DFT results

Q: What does MS2 give for Au substituting for Ni in TaNiAgAl (space group F-43m) (1 in 8)?
A: The density of states within about 0.4 eV of the Fermi level is 0.516 states/eV per atom.

Q: What does DFT (r2SCAN) give for the point defect Rb_i^0 in Rb2CdSn (space group Cmcm) (32-atom host supercell)?
A: The largest shift of a host atom is 1.984 Å.